First-principles data

Within DFT-LDA, h-boron nitride (P63/mmc) (-2.4% isotropic strain within the (0001) plane) is found to have a mean electron mass of 0.51 m_e. Within DFT (PBEsol), zinc-blende indium(III) phosphide (+1% axial strain in the [111] direction) is found to have a mean electron mass of 0.04 m_e. Experiment gives unstrained InP (F-43m) an electron mass of 0.078 m_e (Γ valley). Within DFT (PBE), Al2PAs (R3m) (-3% isotropic strain within the (0001) plane) is found to have a mean electron mass of 0.32 m_e. SrPbTi2O6 (P4/mmm) was studied in DFT (PBE) (remark: doubtful), where its mean electron mass equals 0.65 m_e. Mo4SeTe7 (P3m1) (+1.5% isotropic strain within the (0001) plane) was studied in rev-vdW-DF2 (remark: doubtful: the gap is so narrow that the bands may be inverted), where its mean electron mass equals 0.76 m_e. Cd2SnGeO6 (R3) was studied in DFT (PBEsol), where its mean electron mass equals 0.16 m_e. Within optB88-vdW, ScSb3Se3Te3 (Cm) is found to have a mean electron mass of 0.23 m_e. Within DFT (r2SCAN), ThTi2O6 (C2/c) (-0.5% uniaxial strain along [010]) is found to have a mean electron mass of 2.96 m_e.